Simulation summary

Crystal, Symmetry, Theory, Result
ZnCrSiO5, P-1, r²SCAN+U, Curie point Tc 50 K; magnetic ordering temperature in the mean-field approximation 139 K; asymptotic Curie temperature 139 K; bandwidth of the spin-wave dispersion 69 meV; Dsw 32 meV Å²; Aex 0.30 pJ/m
MoPbKF6, P-31c, r²SCAN+U, Curie point Tc 0.69 K; magnetic ordering temperature in the mean-field approximation 0.89 K; asymptotic Curie temperature 0.89 K; bandwidth of the spin-wave dispersion 0.21 meV; Dsw 0.91 meV Å²; Aex 0.01 pJ/m
RhNi3Cs2F12, R-3m, r2SCAN meta-GGA, Curie point Tc 69 K; magnetic ordering temperature in the mean-field approximation 96 K; asymptotic Curie temperature 96 K; bandwidth of the spin-wave dispersion 49 meV
VInSbO6, C2/c, r²SCAN+U, Curie point Tc 19 K; magnetic ordering temperature in the mean-field approximation 27 K; asymptotic Curie temperature 27 K; bandwidth of the spin-wave dispersion 25 meV; Dsw 48 meV Å²; Aex 0.19 pJ/m
Rb3Ca4F12, Im-3, r2SCAN meta-GGA, Curie point Tc 30 K; magnetic ordering temperature in the mean-field approximation 44 K; asymptotic Curie temperature 44 K; bandwidth of the spin-wave dispersion 474 meV
Cu3GeO4, I-42m, r2SCAN meta-GGA, Curie point Tc 95 K; magnetic ordering temperature in the mean-field approximation 110 K; asymptotic Curie temperature 110 K; bandwidth of the spin-wave dispersion 70 meV
VSbS3, Pnma, r²SCAN+rVV10, Curie point Tc 189 K; magnetic ordering temperature in the mean-field approximation 1060 K; asymptotic Curie temperature 1060 K; bandwidth of the spin-wave dispersion 467 meV; Dsw 119 meV Å²; Aex 0.93 pJ/m
V3Cr2Fe, P4/mmm, r2SCAN meta-GGA, Curie point Tc 1630 K; magnetic ordering temperature in the mean-field approximation 2310 K; asymptotic Curie temperature -5170 K; bandwidth of the spin-wave dispersion 832 meV